formula & symmetry & case & theory & remark & result \\
\hline
alpha-aluminium oxide & R$\bar{3}$c & F$_{O}$-La$_{Al}$ associate, charge 0, spin 1/2, about C1 symmetry, nucleus: O with 4 Al at 1.87 to 2.01 Å, 2.01 Å from the atom with the most spin & r²SCAN on HSE06 geometries & this charge is never the stable one & nuclear quadrupole coupling constant of ¹⁷O 2.22 MHz; local spin population from Voronoi analysis 0.032 electrons \\
zircon-type hafnium orthosilicate & - & Al$_{Si}$-V$_{O}$ associate, charge 0, spin 1/2, about Cs symmetry, nucleus: O with 1 Al at 1.72 Å and 2 Hf at 2.11 to 2.13 Å, 1.72 Å from the atom with the most spin & r²SCAN on HSE06 geometries & the sign means little, as η is near 1 & nuclear quadrupole coupling constant of ¹⁷O -2.43 MHz \\
monoclinic zirconium oxide & - & Ge$_{Zr}$-Hf$_{Zr}$ associate, charge -1, spin 1/2, about C1 symmetry, nucleus: O with 3 Zr at 2.10 to 2.21 Å, 2.46 Å from the atom with the most spin & r²SCAN on HSE06 geometries & this charge is never the stable one & nuclear quadrupole coupling constant of ¹⁷O -0.91 MHz; local spin population from Voronoi analysis 0.059 electrons \\
polar orthorhombic hafnium dioxide & Pca2$_1$ & In$_{Hf}$, charge -2, spin 1/2, about C1 symmetry, nucleus: O with 3 Hf at 2.08 to 2.17 Å, 2.53 Å from the atom with the most spin & r²SCAN on HSE06 geometries & this charge is never the stable one; the electron may be partly the host's own; the sign means little, as η is near 1 & nuclear quadrupole coupling constant of ¹⁷O -1.33 MHz \\
magnesia (MgO) & - & Na$_{Mg}$, charge 0, spin 1/2, about Cs symmetry, nucleus: O with 5 Mg at 2.02 to 2.12 Å and 1 Na at 2.21 Å, 3.09 Å from the atom with the most spin & r²SCAN on HSE06 geometries & HSE06, which gave the structure, may spread the hole too far; its structure isn't quite that of the measured centre; the sign means little, as η is near 1 & nuclear quadrupole coupling constant of ¹⁷O -1.43 MHz \\
anatase titania & - & Cr$_{Ti}$, charge +1, spin 1/2, about Cs symmetry, nucleus: O with 3 Ti at 1.92 to 2.00 Å, 4.1 Å from the atom with the most spin, mean of 2 alike & r²SCAN on HSE06 geometries & - & nuclear quadrupole coupling constant of ¹⁷O -0.98 MHz; local spin population from Voronoi analysis -0.003 electrons \\
HfZrO4 & Pc & Si on Hf's site next to W on Hf's site, polar orthorhombic phase, Hf and Zr in alternate (001) planes, charge +1, spin 1/2, about C1 symmetry, nucleus: O with 1 W at 1.97 Å, 1 Hf at 2.18 Å and 1 Zr at 2.22 Å, 1.97 Å from the atom with the most spin & r²SCAN on HSE06 geometries & - & nuclear quadrupole coupling constant of ¹⁷O 3.11 MHz; local spin population from Voronoi analysis 0.059 electrons \\
β-Ga2O3 & C2/m & Ag on Ga's site, charge 0, spin 1, on the Ga site with 6 O at a mean 2.00 Å, about Cs symmetry, nucleus: O with 2 Ga at 1.83 to 1.93 Å and 1 Ag at 2.11 Å, 2.11 Å from the atom with the most spin, mean of 2 alike & r²SCAN on HSE06 geometries & - & nuclear quadrupole coupling constant of ¹⁷O 5.83 MHz; local spin population from Voronoi analysis 0.224 electrons \\